Calculated properties

With CHGNet 0.3.0 (machine-learned potential), we obtain for tetragonal CrTiHfN3 (I4mm, no. 107) a volume of 10.1 Å3/atom.